Simulation summary

Crystal & Symmetry & Method & Remark & Hole mass (harmonic mean over directions) [m_e] \\
\hline
Cs$_{2}$Li$_{2}$TiTe$_{4}$ & P2 & r2SCAN & - & 0.677 \\
Ag$_{2}$TeCl$_{6}$ & R$\bar{3}$ & r²SCAN+D3(BJ) & - & 1.692 \\
SiSe$_{2}$ & P$\bar{4}$m2 & rVV10 & doubtful & 0.699 \\
ordered Zn$_{0.5}$Cd$_{1.5}$As$_{2}$O$_{7}$ & P1 & r2SCAN & - & 1.956 \\